DFT results

| crystal | space group | functional | result |
|---|---|---|---|
| Zr2NbNi4Si4 | Imm2 | SOGGA | electronic DOS in a window of about ±0.4 eV centered on the Fermi energy 0.519 states/eV per atom |
| tetragonal Sc2LiGa2 | P4/mbm | DFT-PBEsol | frequency of the lowest Γ-point optical mode (negative values denote imaginary frequencies) 87.59 1/cm |